DFT results

r²SCAN with HSE06 band edges predicts that Mg on Cu's site in Ca2CuZn2P3 (P63/mmc) has a trap level Et − Ev (0/+) of 0.86 eV and a trap depth Ec − Et (0/+) of 0.02 eV.